DFT results

| Formula | Symmetry | Case | Method | Remark | Result |
|---|---|---|---|---|---|
| F6 Ga1 K2 Li1 | Fm-3m, #225 | Ga_i defect | HSE06 hybrid DFT | - | transition level above valence band (+3/+1) 5.71 eV; transition level below conduction band (+3/+1) 3.32 eV; transition level above valence band (+1/0) 6.80 eV; transition level below conduction band (+1/0) 2.23 eV; transition level above valence band (0/-1) 6.99 eV; transition level below conduction band (0/-1) 2.04 eV |
| O7 S1 Te2 | Pmn21, #31 | Cl_O defect, site 4b at 0.24 0.91 0.87 | HSE06 hybrid DFT | further charges may be stable | transition level above valence band (+1/-1) 3.25 eV; transition level below conduction band (+1/-1) 1.71 eV |
| γ-trigermanium tetranitride | Fd-3m, #227 | C_N defect | r2SCAN with HSE06 band edges | - | transition level above valence band (0/-1) 1.31 eV; transition level below conduction band (0/-1) 2.13 eV |
| N3 Y1 Zn3 | P63/mmc, #194 | H_i defect | HSE06 hybrid DFT | - | transition level above valence band (+1/0) 1.84 eV; transition level below conduction band (+1/0) 0.00 eV |
| ordered Mg0.125Zn0.875Se | F-43m, #216 | Se_i defect | r2SCAN with HSE06 band edges | - | transition level above valence band (+2/+1) 0.27 eV; transition level below conduction band (+2/+1) 2.22 eV; transition level above valence band (+1/0) 0.35 eV; transition level below conduction band (+1/0) 2.14 eV |
| Ag1 Ba1 La1 S1 Se2 | Cmcm, #63 | V_Se defect | r2SCAN+rVV10 with HSE06 band edges | further charges may be stable | transition level above valence band (+2/+1) 1.05 eV; transition level below conduction band (+2/+1) 1.26 eV; transition level above valence band (+1/0) 1.45 eV; transition level below conduction band (+1/0) 0.86 eV |
| Cd4Te3Se | Pmm2 | Li on Cd's site, site 1b at 0 0.5 0.04 | DD-RSH-CAM | further charges may be stable | transition level above valence band (0/-1) 0.19 eV; transition level below conduction band (0/-1) 1.59 eV |
| Cd1 Cu2 Ge1 S3 Se1 | Cm, #8 | Nd_Cd defect | r2SCAN with HSE06 band edges | 4f levels left out | transition level above valence band (+1/0) 1.40 eV; transition level below conduction band (+1/0) 0.01 eV |